DFT results

reaction N2H4* → 2 NH2* on Ru(0001) precovered with 1.3 hfac per nm², 1.59 nm² cell, hfac: hexafluoroacetylacetonate / r2SCAN+rVV10//rev-vdW-DF2 (remark: the same calculation in rev-vdW-DF2 missed its lab check on clean surfaces' barriers; the clean surface's cell may differ in width) / ΔE_a,app (covered − clean), with gas-phase reference states: -0.43 eV